First-principles data

* SnS-type single-layer SnSiSeTe (top sublayer Si + Te, bottom sublayer Sn + Se), relaxed from a polar initial structure: DFT-r2SCAN (remark: not checked against measurements; the polarization's branch is taken from another method; another form is lower than the polar one) in-plane 2D polarization 427 pC/m, effective charge of a metal atom over its polar displacement 5.4 e